Calculated properties

compound & space group & system & theory & remark & result \\
\hline
Ta & Im-3m & in tension along [221], other stresses relaxed & PBEsol & not checked against measurements; in r2SCAN an instability sets in before the peak & engineering tensile strain at the peak stress 30 % \\
unsupported 6-cation-layer HfO2 (-111) slab cleaved from the monoclinic P21/c phase & - & uncovered surfaces, 2×1 periodic cell & one-shot HSE06 on r2SCAN+rVV10 orbitals and geometries & not checked against measurements; the k-mesh can miss a band edge & electron affinity (from the bulk band edge, mean of both faces) 2.27 eV \\
(100) face of bare copper & - & ordered monolayer of the thiol C11H24S (R-SH → RS* + ½ H2, R = undecyl), molecular coverage 4.51 nm⁻², 2 per periodic cell & r2SCAN+rVV10 on rev-vdW-DF2 geometries & not checked against measurements & work function of the uncoated surface 4.65 eV \\
Sc-terminated ScSi(010) slab with W substituted at one Sc site 2.6 Å below the surface & - & axes c < a < b & rev-vdW-DF2 & run without spin, though it may be magnetic & height of W above the clean surface's top atoms -2.54 Å; displacement of W from the lattice site 0.09 Å; distance from W to the nearest Si 2.67 Å; distance from W to the nearest Sc 3.07 Å; Bader charge of W 0.09 e; largest displacement of a host atom 0.14 Å \\
pre-reactive complex of the abstraction Zn(CH3)2 + H → Zn(CH2)(CH3) + H2 in the gas phase & - & multiplicity: doublet & PBE0-D3(BJ)//ωB97X-D3(BJ) & not checked against measurements & enthalpy at 298 K relative to the separated reactants -30.7 kJ/mol \\
gas-phase dissociative ionization e⁻ + SiMe2(SiMe3) → SiMe2 + SiMe3⁺ + 2 e⁻ & - & - & PBE0-D3(BJ)//ωB97X-D3(BJ) & not checked against measurements & thermochemical threshold energy at 0 K 8.76 eV \\
bare platinum(111) & - & MoCl5 adsorbed on a full inhibitor layer of aniline (bound by aniline → aniline*; 1.8 per nm²), cell footprint 1.67 nm² & r2SCAN+rVV10 & not checked against measurements & molecular adsorption energy (negative if bound) -2.45 eV \\
niobium trialuminide & I4/mmm, #139 & D022 structure, in tension along [110], other stresses relaxed & r2SCAN & - & true tensile stress (at 15% tensile strain) 25.5 GPa; true tensile stress (at 17.5% tensile strain) 26.7 GPa; true tensile stress (at 20% tensile strain) 27.1 GPa; true tensile stress (at 22.5% tensile strain) 26.7 GPa; true tensile stress (at 25% tensile strain) 24.2 GPa \\